Computed values

| formula | symmetry | method | result |
|---|---|---|---|
| YPdAuSn | F-43m | r2SCAN meta-GGA | mean Bader basin volume (Y) 14.3 Å³; mean Bader basin volume (Pd) 21.3 Å³; mean Bader basin volume (Au) 24.0 Å³; mean Bader basin volume (Sn) 21.3 Å³ |
| cubic elpasolite YKCs2F6 | - | r2SCAN meta-GGA | mean Bader basin volume (Cs) 36.8 Å³; mean Bader basin volume (K) 18.1 Å³; mean Bader basin volume (Y) 12.0 Å³; mean Bader basin volume (F) 17.7 Å³ |
| Ga3Rh | P42/mnm | r2SCAN meta-GGA | mean Bader basin volume (Rh) 18.4 Å³; mean Bader basin volume (Ga) 16.9 Å³ |
| PbCuYb | P63/mmc | r2SCAN meta-GGA | mean Bader basin volume (Yb) 17.2 Å³; mean Bader basin volume (Cu) 19.1 Å³; mean Bader basin volume (Pb) 31.2 Å³ |
| Sn4Au3Sr2Ge | P-4m2 | r2SCAN meta-GGA | mean Bader basin volume (Sr) 20.7 Å³; mean Bader basin volume (Au) 29.2 Å³; mean Bader basin volume (Sn) 25.2 Å³; mean Bader basin volume (Ge) 24.2 Å³ |
| C16H15IN2 | P-1 | r²SCAN+rVV10 | mean Bader basin volume (C) 10.4 Å³; mean Bader basin volume (H) 6.3 Å³; mean Bader basin volume (N) 12.7 Å³; mean Bader basin volume (I) 57.2 Å³ |
| NpLi2K2Te4 | C2/m | r²SCAN+rVV10 | mean Bader basin volume (K) 23.1 Å³; mean Bader basin volume (Li) 3.9 Å³; mean Bader basin volume (Np) 22.4 Å³; mean Bader basin volume (Te) 52.1 Å³ |
| LaMgRh | Pnma | r2SCAN meta-GGA | mean Bader basin volume (La) 23.6 Å³; mean Bader basin volume (Mg) 8.0 Å³; mean Bader basin volume (Rh) 36.1 Å³ |
| Ag3Sc5 | P63/mcm | r2SCAN meta-GGA | mean Bader basin volume (Sc) 14.8 Å³; mean Bader basin volume (Ag) 32.3 Å³ |
| GaCo3N | Pm-3m | r2SCAN meta-GGA | mean Bader basin volume (Co) 10.4 Å³; mean Bader basin volume (Ga) 12.9 Å³; mean Bader basin volume (N) 7.6 Å³ |
| BiSc6P4 | Cmcm | r2SCAN meta-GGA | mean Bader basin volume (Sc) 12.4 Å³; mean Bader basin volume (Bi) 41.6 Å³; mean Bader basin volume (P) 28.2 Å³ |
| K3SbS3 | P213 | r²SCAN+rVV10 | mean Bader basin volume (K) 21.5 Å³; mean Bader basin volume (Sb) 30.2 Å³; mean Bader basin volume (S) 37.3 Å³ |
| In2Sc5 | R-3m | r2SCAN meta-GGA | mean Bader basin volume (Sc) 17.1 Å³; mean Bader basin volume (In) 38.4 Å³ |
| Ti16C5N3 | Cm | r2SCAN meta-GGA | mean Bader basin volume (Ti) 12.7 Å³; mean Bader basin volume (C) 14.2 Å³; mean Bader basin volume (N) 11.7 Å³ |
| SmTl3Sb2Se6 | C2/m | r²SCAN+rVV10 | mean Bader basin volume (Tl) 30.4 Å³; mean Bader basin volume (Sm) 18.9 Å³; mean Bader basin volume (Sb) 22.3 Å³; mean Bader basin volume (Se) 31.7 Å³ |
| Na2MnSiO7C | P21/m | r²SCAN+U | mean Bader basin volume (Na) 8.3 Å³; mean Bader basin volume (Mn) 6.9 Å³; mean Bader basin volume (Si) 2.8 Å³; mean Bader basin volume (C) 3.4 Å³; mean Bader basin volume (O) 15.9 Å³ |
| BaNaB5O9 | P21/c | r2SCAN meta-GGA | mean Bader basin volume (Na) 9.2 Å³; mean Bader basin volume (Ba) 24.6 Å³; mean Bader basin volume (B) 1.4 Å³; mean Bader basin volume (O) 15.8 Å³ |
| Fr5AmO6 | C2/m | r2SCAN meta-GGA | mean Bader basin volume (Fr) 38.0 Å³; mean Bader basin volume (Am) 13.3 Å³; mean Bader basin volume (O) 16.4 Å³ |
| RhHoSi | Pnma | r2SCAN meta-GGA | mean Bader basin volume (Ho) 15.3 Å³; mean Bader basin volume (Rh) 20.7 Å³; mean Bader basin volume (Si) 16.9 Å³ |
| Fe3Rh13 | Amm2 | r2SCAN meta-GGA | mean Bader basin volume (Fe) 10.1 Å³; mean Bader basin volume (Rh) 14.3 Å³ |
| orthorhombic AlKO2 | - | r2SCAN meta-GGA | mean Bader basin volume (K) 18.3 Å³; mean Bader basin volume (Al) 3.5 Å³; mean Bader basin volume (O) 17.6 Å³ |
| In3Rh2Ti3 | P-62m | r2SCAN meta-GGA | mean Bader basin volume (Ti) 10.9 Å³; mean Bader basin volume (Rh) 21.4 Å³; mean Bader basin volume (In) 21.8 Å³ |
| Pd3MgLa2Ge4 | P-4m2 | r2SCAN meta-GGA | mean Bader basin volume (La) 22.2 Å³; mean Bader basin volume (Mg) 6.3 Å³; mean Bader basin volume (Pd) 21.6 Å³; mean Bader basin volume (Ge) 21.3 Å³ |
| C14H10Br2CoN2S2 | P2/c | r²SCAN+rVV10 | mean Bader basin volume (N) 13.5 Å³; mean Bader basin volume (H) 6.0 Å³; mean Bader basin volume (Co) 12.7 Å³; mean Bader basin volume (C) 10.5 Å³; mean Bader basin volume (S) 24.7 Å³; mean Bader basin volume (Br) 39.5 Å³ |